Calculated properties

Zn3Al2 [Fddd] was studied in DFT (r2SCAN), where its cell volume per atom equals 15.5 Å^3/atom.
Within DFT (r2SCAN), GePr5Si2 [I4/mcm] (remark: metallic, and in good metals electrons carry most of the heat) is found to have a bulk-to-shear modulus ratio of 1.84, a longitudinal sound velocity of 3.99 km s⁻¹, a transverse acoustic velocity of 2.24 km s⁻¹, an average sound velocity of 2.49 km s⁻¹, a Debye temperature θ_D of 245 K and an amorphous limit of the lattice thermal conductivity of 0.52 W/m·K.
The 119Sn Mössbauer effect in I4SnSr4 [C2/m] was studied in r2SCAN+rVV10, where its tin isomer shift referenced to SnO2 or CaSnO3 equals 1.85 mm/s, its Sn Mössbauer ΔE_Q equals 0.31 mm/s, its zz component of the Sn electric-field-gradient tensor in its principal axis system equals 3.23 ×10²¹ V/m² and its Sn quadrupolar asymmetry parameter η_Q equals 0.98.
Within DFT (r2SCAN), ordered W0.5Mo0.5 [P4/nmm] is found to have a bulk modulus K of 296 GPa.
AgAu4Mg5 [P4/mmm] was studied in DFT (r2SCAN), where its abs. cross section per particle volume (small sphere in water, 400–700 nm) equals 7.6 μm²/μm³ and its abs. cross section per particle volume (small sphere in water, 700–1350 nm) equals 2.2 μm²/μm³.
AuCu2Mg8 [C2/m] was studied in DFT (r2SCAN), where its imaginary dielectric function ε_2 (interband only) at 0.5 eV equals 101, its imaginary dielectric function ε_2 (interband only) at 0.75 eV equals 54, its imaginary dielectric function ε_2 (interband only) at 1 eV equals 34, its imaginary dielectric function ε_2 (interband only) at 1.25 eV equals 30, its imaginary dielectric function ε_2 (interband only) at 1.5 eV equals 32 and its imaginary dielectric function ε_2 (interband only) at 2 eV equals 15.
C9H11CdClN6O [P-1] was studied in r2SCAN+rVV10, where its bulk modulus K equals 9 GPa.
Fe2LaO6Pb [Imm2] was studied in r2SCAN+U, where its electronic density of states N(E_F) with SO coupling equals 0.11 per eV per atom.